Calculated properties

rhombohedral Al2PAs (R3m, #160), ε_biax = +2.4% in the (0001) plane, all other strains zero by PBE → calculated VBM–CBM gap 1.52 eV
NbS2I2, sheet by PBEsol → conduction-band effective mass 0.78 m_e
hexagonal tin carbide (SnC) (P6_3/mmc, #194), using the TiC cell parameters by PBEsol → calculated VBM–CBM gap 0.00 eV
tetragonal AuReO4 (gold rhenium oxide) (I4_1/a, #88) by SevenNet-l3i5 (machine-learned potential) → atomic volume 15.2 A^3/atom
orthorhombic Sr-Ca compound SrCa (Pmma, #51) by r2SCAN → atomic volume 49.8 A^3/atom
orthorhombic Ir-Co compound IrCo5 (Amm2, #38) by PBE → largest Co–ligand distance in the first coordination shell 2.633 Å
hexagonal Mg4FeAlO7 (magnesium iron aluminum oxide) (P6_3/mmc, #194) by r2SCAN → magnetic moment per atom 0.39 μB/atom
orthorhombic Pb3ZrTi2O9 (lead zirconium titanium oxide) (Pmm2, #25), biaxially strained by +1% in the (001) plane by PBE (remark: doubtful) → direction-averaged hole mass mh (harmonic mean) 0.582 m_e
LiIn (Fd-3m) by PBEsol → electronic DOS in a window of about ±0.2 eV centered on the Fermi energy 0.218 states/eV per atom, average vF 5.773 10⁵ m/s
hexagonal La-Au-In compound LaAuIn (P-62m, #189), using the GdAuIn cell parameters by WC → electronic DOS in a window of about ±0.2 eV centered on the Fermi energy 0.408 states/eV per atom
trigonal Au-Cu-Sn compound Au4Cu5Sn3 (P3m1, #156) by r2SCAN (remark: doubtful: it includes the strain energy of another functional's geometry) → heat of formation 0.07 eV/atom
B2 nickel monoaluminide (Pm-3m, #221), biaxially strained by -0.5% in the (001) plane by PBE → lowest ω_opt(Γ) (< 0 if imaginary) 290.5 cm⁻¹
rhombohedral ZrHf3CN3 (R3m, #160), uniaxial strain ε = +1% along [0001] by LDA → atomic volume 11.6 A^3/atom
monoclinic Ge2OF2 (C2/m, #12) by r2SCAN+rVV10 → average distance from the Ge site to its first coordination shell 2.010 Å
hexagonal CdGeAs4N2 (P-6m2, #187) by MACE-MPA-0 (machine-learned potential) (remark: doubtful: it relaxed to a cell whose proportions differ from the given one's by over 8%) → heat of formation 0.47 eV/atom
Sr3V2O8 (R-3m) by PET-MAD-S 1.6 (machine-learned potential) → stiffness matrix element C44 36.14 GPa, Poisson's ratio from the Hill-averaged bulk and shear moduli 0.310, polycrystalline longitudinal elastic wave velocity vl 5.629 km s⁻¹, transverse elastic wave velocity in the polycrystal 2.954 km s⁻¹, θD from the mean sound velocity 407.8 K
rhombohedral IGZO (InGaZnO4) (R3m, #160), +1% uniaxial deformation along [11-20], cell otherwise fixed by PBE (remark: doubtful) → direction-averaged hole mass mh (harmonic mean) 0.967 m_e
rhombohedral Mg-Pr-Ni compound Mg2PrNi9 (R-3m, #166) by PBE → cell length a 4.893 Å, unit-cell parameter c 23.62 Å
W3MoS5Se3 (Pm), at 8 GPa by GFN1-xTB (tight binding) → direction-averaged hole mass mh (harmonic mean) 0.531 m_e
orthorhombic FeCoB (iron cobalt boride) (Ima2, #46), biaxially strained by +0.75% in the (001) plane by MACE-MPA-0 (machine-learned potential) → atomic volume 8.9 A^3/atom
trigonal Re2Mo2SSe7 (P3m1, #156) by MS2 (remark: doubtful: it includes the strain energy of another functional's geometry) → heat of formation -0.39 eV/atom
tetragonal YLuAl2O6 (yttrium lutetium aluminum oxide) (I-42m, #121), pressure: 10 GPa by PBE (remark: without LO-TO splitting) → highest Γ-point phonon frequency 827 cm⁻¹
orthorhombic Ti2NbN3 (titanium niobium nitride) (Immm, #71), biaxially strained by +2% in the (100) plane by PET-MAD-S 1.6 (machine-learned potential) → atomic volume 10.2 A^3/atom
monoclinic NbMo2CrN4 (niobium molybdenum chromium nitride) (P2/m, #10), uniaxial strain ε = +2.25% along [100] by PET-OMat-S (machine-learned potential) → atomic volume 10.0 A^3/atom